First-principles data

| crystal | symmetry | method | remark | enthalpy of mixing ΔH_mix from the I4/m end members Sr2HfZrO6 and Sr2HfZrS6 [meV/atom] |
|---|---|---|---|---|
| Sr2HfZrS5O | Cm, no. 8 | DFT (LDA) | doubtful: the cell and its end members may not have kept one structure | 32.10 |